We ran r²SCAN+rVV10 on Ga2PdBr4Cl4 [C2/m] and found that its energy above hull is 1 meV/atom, its cohesive energy is 2.96 eV/atom and its density is 3.77 g/cm³. We ran DFT (r2SCAN) on GaMn6MgGe5 [Cm] and found that its mean Bader basin volume (Mg) is 6.3 Å³, its mean Bader basin volume (Mn) is 12.4 Å³, its mean Bader basin volume (Ga) is 18.0 Å³ and its mean Bader basin volume (Ge) is 19.5 Å³. When NaNb2O8P [P2_12_12_1] is calculated with hybrid DFT (HSE06), the calculated band gap is 4.0 eV. We ran DFT (r2SCAN) on Mn2CaAs2 [I4/mmm] and found that its electrons per atom (filled shells, Mn 3d) is 5.6, its band centre from the valence band top (filled shells, Mn 3d) is -3.29 eV, its electrons per atom (filled shells, As 4s) is 1.8, its band centre from the valence band top (filled shells, As 4s) is -11.34 eV, its electrons per atom (filled shells, As 4p) is 4.5 and its band centre from the valence band top (filled shells, As 4p) is -3.26 eV. We ran DFT (r2SCAN) on GaZr5S8 [C2/m] and found that its absorption of a small sphere in water (400 to 700 nm) is 14 μm²/μm³ and its absorption of a small sphere in water (700 to 1350 nm) is 14 μm²/μm³. When Ga2IrNiLa [I-4m2] is calculated with DFT (r2SCAN), the electrons per atom (filled shells, La 5d) is 2.1, the band centre from the Fermi level (filled shells, La 5d) is -2.71 eV, the electrons per atom (filled shells, La 4f) is 0.2, the band centre from the Fermi level (filled shells, La 4f) is -1.89 eV, the electrons per atom (filled shells, Ni 3d) is 8.8 and the band centre from the Fermi level (filled shells, Ni 3d) is -1.96 eV. We ran r²SCAN+rVV10 on Cs2Hf(BO3)2 [R-3m] and found that its volume is 15 Å³/atom. We ran DFT (r2SCAN) on RhMnTi2 [P4/mmm] and found that its reflectance (450 nm) is 58 %, its reflectance (550 nm) is 57 %, its reflectance (633 nm) is 55 % and its reflectance (650 nm) is 55 %. When AlZnRh2Co2Ti2 [P-4m2] is calculated with DFT (r2SCAN), the net magnetic moment is 0.0 μB/atom. When CdKB3O6 [C2/c] is calculated with DFT (r2SCAN), the energy above hull is 15 meV/atom, the cohesive energy is 5.76 eV/atom and the density is 3.26 g/cm³. We ran r²SCAN+rVV10 on TiNiRb2S4 [P-1] and found that its net magnetic moment is 0.0 μB/atom. When RuC3O3Br2 [C2/m] is calculated with r²SCAN+rVV10, the energy above hull is 48 meV/atom, the cohesive energy is 5.36 eV/atom and the density is 3.37 g/cm³. We ran r²SCAN+rVV10 on Cs2ThCl8 [C2/m] and found that its electron density of states mass is 20 m_e, its effective density of conduction states at 300 K is 2.2e+21 per cm³, its distance to the next conduction band is 1.58 eV, its hole mass is 4.9 m_e, its hole density of states mass is 4.0 m_e and its effective density of valence states at 300 K is 2e+20 per cm³. When WMn3O6 [R-3] is calculated with r²SCAN+U, the elastic constant (C15) is 16.4 GPa. We ran DFT (r2SCAN) on La2NCl [R-3m] and found that its volume is 22 Å³/atom. When Hf2TiZn5 [I4/mmm] is calculated with DFT (r2SCAN), the elastic constant (C11) is 200 GPa, the elastic constant (C12) is 49.3 GPa, the elastic constant (C13) is 107 GPa, the elastic constant (C33) is 130 GPa, the elastic constant (C44) is 91.9 GPa and the elastic constant (C66) is 35.0 GPa. We ran r²SCAN+U+rVV10 on Mn2LiCs3Br9 [P-3m1] and found that its formation energy is -1.6 eV/atom. We ran DFT (r2SCAN) on BiRhAs [P2_1/c] and found that its elastic constant (C44) is 57.6 GPa, its elastic constant (C55) is 54.3 GPa, its elastic constant (C66) is 77.6 GPa, its elastic constant (C15) is 10.5 GPa, its elastic constant (C25) is -18.7 GPa and its elastic constant (C35) is -21.2 GPa. When rubidium germanium iodide [Pna2_1] is calculated with r²SCAN+rVV10, the formation energy is -0.9 eV/atom. When SnNa2TeO6 [P2_1/c] is calculated with hybrid DFT (HSE06), the calculated band gap is 3.0 eV. We ran r²SCAN+rVV10 on Ba3GeTe4 [Pmn2_1] and found that its mean Bader charge (Ba) is 1.41 e, its mean Bader charge (Ge) is 0.48 e and its mean Bader charge (Te) is -1.18 e. We ran hybrid DFT (HSE06) on C10H14MnO12 [C2/c] and found that its sizes of the largest moments within atomic spheres (Mn) is 4.28 μB. We ran DFT (r2SCAN) on Y2NiIrAl [Imm2] and found that its bulk modulus is 113 GPa. We ran DFT (r2SCAN) on Fe3MnTa2 [R-3m] and found that its formation energy is -0.1 eV/atom. When USbSe [P4/nmm] is calculated with r²SCAN+rVV10, the colour CIELAB (L*) is 63, the colour CIELAB (a*) is 9, the colour CIELAB (b*) is -4 and the colour CIELAB (C*) is 10. We ran DFT (r2SCAN) on ScZr2Mn9 [C2] and found that its net magnetic moment is 0.0 μB/atom. We ran r²SCAN with spin–orbit coupling on C6H18Cl2N18O4Zn [P3] and found that its r2SCAN gap with the coupling is 4.82 eV. We ran DFT (r2SCAN) on Al2Ta3TiC2 [P3m1] and found that its colour CIELAB (L*) is 72, its colour CIELAB (a*) is 5, its colour CIELAB (b*) is 1 and its colour CIELAB (C*) is 5. We ran DFT (r2SCAN) on YCoSi [P4/nmm] and found that its elastic constant (C11) is 196 GPa, its elastic constant (C12) is 30.2 GPa, its elastic constant (C13) is 72.2 GPa, its elastic constant (C33) is 128 GPa, its elastic constant (C44) is 57.7 GPa and its elastic constant (C66) is 98.7 GPa. We ran r²SCAN+rVV10 on CsCeS2 [R-3m] and found that its quadrupole coupling size (S) is 0.374 MHz and its highest NQR line (S) is 0.187 MHz. When C24H38Cu4I6N4O4 [P-1] is calculated with r²SCAN+rVV10, the elastic constant (C24) is -6.5 GPa, the elastic constant (C25) is 0.5 GPa, the elastic constant (C26) is -4.6 GPa, the elastic constant (C34) is -0.7 GPa, the elastic constant (C35) is -1.6 GPa and the elastic constant (C36) is -0.6 GPa. We ran DFT (r2SCAN) on Sr3MgSn3 [C2/m] and found that its mean Bader basin volume (Sr) is 22.7 Å³, its mean Bader basin volume (Mg) is 9.6 Å³ and its mean Bader basin volume (Sn) is 50.5 Å³.